Computed values

Crystal	Case	Functional	Remark	Result
isolated neutral Mg–Cs atom pair	lowest-energy electronic solution found, vs. two non-interacting atoms	scalar-relativistic r²SCAN	not checked against measurements	interaction energy (0.2 Å apart) 11411.0 eV; interaction energy (0.25 Å apart) 7045.2 eV; interaction energy (0.3 Å apart) 4694.1 eV; interaction energy (0.35 Å apart) 3254.4 eV; interaction energy (0.4 Å apart) 2298.1 eV; interaction energy (0.45 Å apart) 1666.6 eV
isolated neutral Mg–Bi atom pair	lowest-energy electronic solution found, vs. two non-interacting atoms	scalar-relativistic MP2	not checked against measurements; lacks spin-orbit coupling, which matters here	interaction energy (1.6 Å apart) 13.42 eV; interaction energy (1.8 Å apart) 6.549 eV; interaction energy (2 Å apart) 3.006 eV; interaction energy (2.2 Å apart) 1.264 eV; interaction energy (2.4 Å apart) 0.443 eV; interaction energy (2.6 Å apart) -0.087 eV
isolated neutral P–K atom pair	lowest-energy electronic solution found, vs. two non-interacting atoms	scalar-relativistic Hartree-Fock	not checked against measurements	interaction energy (0.15 Å apart) 10133.9 eV; interaction energy (0.2 Å apart) 5820.6 eV; interaction energy (0.25 Å apart) 3681.7 eV; interaction energy (0.3 Å apart) 2532.2 eV; interaction energy (0.35 Å apart) 1806.7 eV; interaction energy (0.4 Å apart) 1279.9 eV
an isolated pair of neutral He and Sb atoms	lowest electronic state found, relative to the separate atoms	scalar-relativistic PBE0	not checked against measurements	interaction energy (0.1 Å apart) 6847.1 eV; interaction energy (0.125 Å apart) 4729.1 eV; interaction energy (0.15 Å apart) 3449.4 eV; interaction energy (0.2 Å apart) 2057.3 eV; interaction energy (0.25 Å apart) 1331.4 eV; interaction energy (0.3 Å apart) 892.4 eV
isolated neutral K–Lu atom pair	lowest-energy electronic solution found, vs. two non-interacting atoms	scalar-relativistic LDA	not checked against measurements	interaction energy (1.3 Å apart) 41.35 eV; interaction energy (1.4 Å apart) 28.71 eV; interaction energy (1.5 Å apart) 20.00 eV; interaction energy (1.6 Å apart) 13.97 eV; interaction energy (1.8 Å apart) 6.897 eV; interaction energy (2 Å apart) 3.472 eV
isolated neutral Mg–Se atom pair	lowest-energy electronic solution found, vs. two non-interacting atoms	scalar-relativistic CCSD(T)	not checked against measurements	interaction energy (1.1 Å apart) 45.61 eV; interaction energy (1.2 Å apart) 31.18 eV; interaction energy (1.3 Å apart) 21.24 eV; interaction energy (1.4 Å apart) 14.11 eV; interaction energy (1.5 Å apart) 8.916 eV; interaction energy (1.6 Å apart) 5.173 eV
isolated neutral W–Os atom pair	lowest-energy electronic solution found, vs. two non-interacting atoms	scalar-relativistic Hartree-Fock	not checked against measurements; lacks spin-orbit coupling, which matters here	interaction energy (1.1 Å apart) 168.9 eV; interaction energy (1.2 Å apart) 102.8 eV; interaction energy (1.3 Å apart) 62.99 eV; interaction energy (1.4 Å apart) 38.17 eV; interaction energy (1.5 Å apart) 23.19 eV; interaction energy (1.6 Å apart) 14.32 eV
an isolated pair of neutral Tc and Ba atoms	lowest electronic state found, relative to the separate atoms	scalar-relativistic MP2	not checked against measurements	interaction energy (0.9 Å apart) 418.8 eV; interaction energy (1 Å apart) 268.4 eV; interaction energy (1.1 Å apart) 170.9 eV; interaction energy (1.2 Å apart) 109.7 eV; interaction energy (1.3 Å apart) 69.91 eV; interaction energy (1.4 Å apart) 43.72 eV
an isolated pair of neutral Lu and Pt atoms	lowest electronic state found, relative to the separate atoms	scalar-relativistic PBE0	not checked against measurements; lacks spin-orbit coupling, which matters here	interaction energy (1.1 Å apart) 166.8 eV; interaction energy (1.2 Å apart) 101.5 eV; interaction energy (1.3 Å apart) 61.50 eV; interaction energy (1.4 Å apart) 36.41 eV; interaction energy (1.5 Å apart) 20.61 eV; interaction energy (1.6 Å apart) 10.62 eV
isolated neutral Si–Zr atom pair	lowest-energy electronic solution found, vs. two non-interacting atoms	scalar-relativistic ωB97M-V	not checked against measurements	interaction energy (0.5 Å apart) 1111.1 eV; interaction energy (0.6 Å apart) 622.9 eV; interaction energy (0.7 Å apart) 380.9 eV; interaction energy (0.8 Å apart) 248.9 eV; interaction energy (0.9 Å apart) 167.2 eV; interaction energy (1 Å apart) 109.9 eV
isolated neutral Ag–Cd atom pair	lowest-energy electronic solution found, vs. two non-interacting atoms	scalar-relativistic ωB97M-V	not checked against measurements	interaction energy (2.4 Å apart) -0.093 eV; interaction energy (2.6 Å apart) -0.379 eV
an isolated pair of neutral V atoms	lowest electronic state found, relative to the separate atoms	scalar-relativistic PBE0	not checked against measurements	interaction energy (1.1 Å apart) 28.42 eV; interaction energy (1.2 Å apart) 14.91 eV; interaction energy (1.3 Å apart) 6.956 eV; interaction energy (1.4 Å apart) 2.510 eV; interaction energy (1.5 Å apart) 0.486 eV; interaction energy (1.6 Å apart) -0.294 eV
an isolated pair of neutral Be and Cd atoms	lowest electronic state found, relative to the separate atoms	scalar-relativistic MP2	not checked against measurements	interaction energy (0.125 Å apart) 8806.0 eV; interaction energy (0.15 Å apart) 6399.7 eV; interaction energy (0.2 Å apart) 3796.6 eV; interaction energy (0.25 Å apart) 2433.2 eV; interaction energy (0.3 Å apart) 1609.1 eV; interaction energy (0.35 Å apart) 1098.5 eV
an isolated pair of neutral Na and Cs atoms	lowest electronic state found, relative to the separate atoms	scalar-relativistic LDA	not checked against measurements	interaction energy (0.2 Å apart) 10551.3 eV; interaction energy (0.25 Å apart) 6502.3 eV; interaction energy (0.3 Å apart) 4323.0 eV; interaction energy (0.4 Å apart) 2128.6 eV; interaction energy (0.45 Å apart) 1539.6 eV; interaction energy (0.5 Å apart) 1142.2 eV
an isolated pair of neutral B and S atoms	lowest electronic state found, relative to the separate atoms	scalar-relativistic Hartree-Fock	not checked against measurements	interaction energy (1.3 Å apart) -0.576 eV; interaction energy (1.4 Å apart) -2.791 eV
isolated neutral Se–Y atom pair	lowest-energy electronic solution found, vs. two non-interacting atoms	scalar-relativistic Hartree-Fock	not checked against measurements	interaction energy (0.3 Å apart) 8449.3 eV; interaction energy (0.35 Å apart) 5719.1 eV; interaction energy (0.4 Å apart) 3954.5 eV; interaction energy (0.45 Å apart) 2842.3 eV; interaction energy (0.5 Å apart) 2118.5 eV; interaction energy (0.6 Å apart) 1139.6 eV
an isolated pair of neutral Cu and Lu atoms	lowest electronic state found, relative to the separate atoms	scalar-relativistic PBE0	not checked against measurements	interaction energy (0.8 Å apart) 397.0 eV; interaction energy (0.9 Å apart) 231.3 eV; interaction energy (1 Å apart) 139.4 eV; interaction energy (1.1 Å apart) 85.40 eV; interaction energy (1.2 Å apart) 52.64 eV; interaction energy (1.3 Å apart) 32.55 eV
isolated neutral Co–Rh atom pair	lowest-energy electronic solution found, vs. two non-interacting atoms	scalar-relativistic ωB97M-V	not checked against measurements	interaction energy (0.3 Å apart) 7800.8 eV; interaction energy (0.35 Å apart) 5239.4 eV; interaction energy (0.4 Å apart) 3634.5 eV; interaction energy (0.45 Å apart) 2596.3 eV; interaction energy (0.5 Å apart) 1907.3 eV; interaction energy (0.6 Å apart) 1016.5 eV
an isolated pair of neutral H and Zn atoms	lowest electronic state found, relative to the separate atoms	scalar-relativistic MP2	not checked against measurements	interaction energy (1.2 Å apart) 0.477 eV; interaction energy (1.3 Å apart) -0.267 eV; interaction energy (1.4 Å apart) -0.654 eV
isolated neutral He–Te atom pair	lowest-energy electronic solution found, vs. two non-interacting atoms	scalar-relativistic MP2	not checked against measurements	interaction energy (2.4 Å apart) 0.341 eV; interaction energy (2.6 Å apart) 0.175 eV; interaction energy (2.8 Å apart) 0.085 eV; interaction energy (3 Å apart) 0.039 eV
isolated neutral He–Zr atom pair	lowest-energy electronic solution found, vs. two non-interacting atoms	scalar-relativistic ωB97M-V	not checked against measurements	interaction energy (0.3 Å apart) 726.3 eV; interaction energy (0.35 Å apart) 523.9 eV; interaction energy (0.4 Å apart) 384.3 eV; interaction energy (0.45 Å apart) 284.6 eV; interaction energy (0.5 Å apart) 212.8 eV; interaction energy (0.6 Å apart) 123.4 eV
isolated neutral Si–Nb atom pair	lowest-energy electronic solution found, vs. two non-interacting atoms	scalar-relativistic LDA	not checked against measurements	interaction energy (1.1 Å apart) 65.74 eV; interaction energy (1.2 Å apart) 40.81 eV; interaction energy (1.3 Å apart) 24.99 eV; interaction energy (1.4 Å apart) 14.90 eV; interaction energy (1.5 Å apart) 8.332 eV; interaction energy (1.6 Å apart) 3.847 eV
isolated neutral B–Cr atom pair	lowest-energy electronic solution found, vs. two non-interacting atoms	scalar-relativistic PBE0	not checked against measurements	interaction energy (0.35 Å apart) 742.9 eV; interaction energy (0.4 Å apart) 531.9 eV; interaction energy (0.45 Å apart) 393.3 eV; interaction energy (0.5 Å apart) 295.9 eV; interaction energy (0.6 Å apart) 167.4 eV; interaction energy (0.7 Å apart) 93.35 eV
isolated neutral Tc–Pd atom pair	lowest-energy electronic solution found, vs. two non-interacting atoms	scalar-relativistic MP2	not checked against measurements	interaction energy (0.4 Å apart) 5478.0 eV; interaction energy (0.45 Å apart) 3881.8 eV; interaction energy (0.5 Å apart) 2845.4 eV; interaction energy (0.6 Å apart) 1626.7 eV; interaction energy (0.7 Å apart) 953.2 eV; interaction energy (0.8 Å apart) 551.1 eV
homonuclear pair of neutral cadmium atoms in isolation	lowest-energy electronic solution found, vs. two non-interacting atoms	scalar-relativistic ωB97M-V	not checked against measurements	interaction energy (0.8 Å apart) 644.8 eV; interaction energy (0.9 Å apart) 408.0 eV; interaction energy (1 Å apart) 264.9 eV; interaction energy (1.1 Å apart) 174.9 eV; interaction energy (1.2 Å apart) 116.7 eV; interaction energy (1.3 Å apart) 77.39 eV
isolated neutral Ti–Hg atom pair	lowest-energy electronic solution found, vs. two non-interacting atoms	scalar-relativistic LDA	not checked against measurements	interaction energy (0.7 Å apart) 732.9 eV; interaction energy (0.8 Å apart) 431.5 eV; interaction energy (0.9 Å apart) 264.3 eV; interaction energy (1 Å apart) 166.9 eV; interaction energy (1.1 Å apart) 107.4 eV; interaction energy (1.2 Å apart) 70.16 eV
isolated neutral B–Ti atom pair	lowest-energy electronic solution found, vs. two non-interacting atoms	scalar-relativistic CCSD(T)	not checked against measurements	interaction energy (0.35 Å apart) 725.4 eV; interaction energy (0.4 Å apart) 520.4 eV; interaction energy (0.45 Å apart) 386.4 eV; interaction energy (0.5 Å apart) 294.1 eV; interaction energy (0.6 Å apart) 174.0 eV; interaction energy (0.7 Å apart) 100.7 eV
isolated neutral B–Br atom pair	lowest-energy electronic solution found, vs. two non-interacting atoms	scalar-relativistic LDA	not checked against measurements	interaction energy (0.9 Å apart) 55.63 eV; interaction energy (1 Å apart) 33.24 eV; interaction energy (1.1 Å apart) 18.46 eV; interaction energy (1.2 Å apart) 8.905 eV; interaction energy (1.3 Å apart) 2.862 eV; interaction energy (1.4 Å apart) -0.878 eV
isolated neutral Ga–Rh atom pair	lowest-energy electronic solution found, vs. two non-interacting atoms	scalar-relativistic ωB97M-V	not checked against measurements	interaction energy (1.3 Å apart) 35.28 eV; interaction energy (1.4 Å apart) 20.65 eV; interaction energy (1.5 Å apart) 11.42 eV; interaction energy (1.6 Å apart) 5.600 eV; interaction energy (1.8 Å apart) -0.222 eV; interaction energy (2 Å apart) -2.168 eV
isolated neutral H–S atom pair	lowest-energy electronic solution found, vs. two non-interacting atoms	scalar-relativistic LDA	not checked against measurements	interaction energy (0.6 Å apart) 33.01 eV; interaction energy (0.7 Å apart) 17.07 eV; interaction energy (0.8 Å apart) 7.596 eV; interaction energy (0.9 Å apart) 2.011 eV; interaction energy (1 Å apart) -1.219 eV; interaction energy (1.1 Å apart) -3.009 eV
an isolated pair of neutral Nb and Pt atoms	lowest electronic state found, relative to the separate atoms	scalar-relativistic ωB97M-V	not checked against measurements; lacks spin-orbit coupling, which matters here	interaction energy (1.1 Å apart) 146.8 eV; interaction energy (1.2 Å apart) 89.81 eV; interaction energy (1.3 Å apart) 54.27 eV; interaction energy (1.4 Å apart) 31.75 eV; interaction energy (1.5 Å apart) 17.65 eV; interaction energy (1.6 Å apart) 8.847 eV
isolated neutral Zn–As atom pair	lowest-energy electronic solution found, vs. two non-interacting atoms	scalar-relativistic r²SCAN	not checked against measurements	interaction energy (0.6 Å apart) 866.7 eV; interaction energy (0.7 Å apart) 506.3 eV; interaction energy (0.8 Å apart) 295.5 eV; interaction energy (0.9 Å apart) 170.8 eV; interaction energy (1 Å apart) 102.1 eV; interaction energy (1.1 Å apart) 63.24 eV